* Ca2Pd4SnSi3 [P-4m2], point defect In(Sn), 1 in 4: HSE06 density of states within about 0.4 eV of the Fermi level 0.371 states/eV per atom
* HfPtNi4 [F-43m], Mn substituting for Ni, 1 in 16: PBEsol density of states within about 0.4 eV of the Fermi level 1.052 states/eV per atom, spin polarisation near the Fermi level 0.90 %, net spin moment of the cell 3.517 μB, largest spin moment on one atom 2.760 μB